Simulation summary

F/CoSi2(111) (Si-Co-Si trilayer termination) at 3.6 F nm⁻², from the clean surface, 1.10 nm² cell by r²SCAN+rVV10 (remark: from a provisional projection) => mean ICOHP per intact Si–Co back bond in the modified surface, surface Si carrying 1 added F -1.99 eV